1. Ta5TiWCo5 in Cm, no. 8: DFT (PBEsol) (remark: not the ground state) calculated electronic band gap 0.00 eV
2. Fe4Co in Fmmm, no. 69, (010) surface, 4.0 Å film: HSE06 hybrid DFT calculated electronic band gap 0.00 eV
3. Ag2CdGeS2Se2 in Fmm2, no. 42: MGGAC calculated electronic band gap 1.11 eV
4. BaRhIrSn2 in I-4m2, (100) surface, 8.9 Å film: DFT (PBEsol) calculated electronic band gap 0.00 eV